r²SCAN ΔSCF predicts that an In atom (neighbours O at 2.07, 2.09, 2.18, 2.23 and 2.59 Å; H at 1.83 Å; nearest metal Ga at 3.11 Å; 1.83 Å from the defect) at interstitial H (charge -1; as H on metal; nearest metals In at 1.8 Å, Zn at 2.0 Å, In at 2.2 Å, In at 2.7 Å and Zn at 2.8 Å) in InGaZnO₄ in the amorphous state (remark: not checked against measurements; a learned potential made the glass; usually not the lowest form at this charge; without the cell's charged background, about 0.2 eV higher per unit of positive charge) has an In 3d core-level binding energy shift relative to the In average in the defect-free film of -0.51 eV.